First-principles data

ωB97X-D3(BJ) run on reactant complex of the gas-phase oxidative addition Ru(cymene) + CH3OH → RuH(cymene)(CH3O), triplet; cymene: p-cymene finished: net charge of the first reactant fragment from Hirshfeld population analysis = -0.15 e, net spin population (α − β) on the first reactant moiety = 1.95